Computed values

cubic ordered Ge₀.₅Si₀.₅ [Fm3̄m]; GFN1-xTB (tight binding); B_0: 109 GPa
R8 Ge; PBE; B_0: 55 GPa; vs lab value: Ge (phase not stated): bulk modulus = 76.2 GPa (single crystal, 173 K, from single-crystal stiffnesses)